{"compound": "RbGe3P3", "space_group": "Pmc2_1, no. 26", "method": "r2SCAN+rVV10", "formation enthalpy [eV per atom]": -0.2}